{"formula": "HgVO3", "sg": "C2/m", "xc": "r²SCAN", "shear modulus [GPa]": 24, "Young's modulus [GPa]": 62}
{"formula": "TbOH", "sg": "F-43m", "xc": "GGA-PBE", "shear modulus [GPa]": 74, "Young's modulus [GPa]": 186}
{"formula": "Li2Rh2Be15", "sg": "P-6m2", "xc": "GGA-PBE", "shear modulus [GPa]": 110, "Young's modulus [GPa]": 252}
{"formula": "RbLi2YF6", "sg": "Pmc21", "xc": "r²SCAN", "shear modulus [GPa]": 24, "Young's modulus [GPa]": 47}
{"formula": "OsB2", "sg": "P63/mmc", "experimental value": "OsB2 (Pmmn): Young's modulus 410 GPa", "xc": "r²SCAN", "shear modulus [GPa]": 202, "Young's modulus [GPa]": 505}
{"formula": "NaBiF6", "sg": "R-3", "xc": "GGA-PBE", "shear modulus [GPa]": 6.1, "Young's modulus [GPa]": 13}
{"formula": "Nb3B4", "sg": "Immm", "xc": "r²SCAN", "shear modulus [GPa]": 214, "Young's modulus [GPa]": 513}
{"formula": "SrInSi", "sg": "P63/mmc", "xc": "r²SCAN", "shear modulus [GPa]": 33, "Young's modulus [GPa]": 79}